freestanding ZrO$_2$ membrane with (101) faces and 8 cation layers, derived from the monoclinic P21/c polymorph, bare surfaces by HSE06 on r2SCAN+rVV10 geometries (remark: this method missed its lab check; the k-mesh can miss a band edge) → ionisation energy (from the bulk band edge, mean of both faces) 6.86 eV
substrate-free Hf$_{0.5}$Zr$_{0.5}$O$_2$ film with a thickness of 6 cation layers, cut parallel to the (100) plane of the polar Pca21 crystal, pristine surfaces, applied biaxial strain +3%, c-axis polarization, Hf and Zr occupying alternate cation planes by one-shot HSE06 on r2SCAN+rVV10 orbitals and geometries (remark: not checked against measurements; it may have no barrier to the lower form; only metastable; the k-mesh can miss a band edge) → ionisation energy (polarization's positive face) 8.21 eV, ionisation energy (polarization's negative face) 7.73 eV, electron affinity (polarization's positive face) 3.45 eV, electron affinity (polarization's negative face) 2.97 eV, calculated band gap (counting any surface states) 4.76 eV
freestanding HfO$_2$ membrane with ($\bar{1}$01) faces and 8 cation layers, derived from the monoclinic P21/c polymorph, bare surfaces by r2SCAN+rVV10 (remark: the same calculation in HSE06 missed its lab check; the k-mesh can miss a band edge) → ionisation energy (from the bulk band edge, mean of both faces) 7.04 eV